{"formula": "monoclinic Ge₂TiCl₈", "sg": "C2/m, No. 12", "xc": "HSE06", "calculated band gap Eg [eV]": 2.34}
{"formula": "rhombohedral Be₃ZnSeTe₃", "sg": "R3m, No. 160", "xc": "HSEsol", "calculated band gap Eg [eV]": 2.18}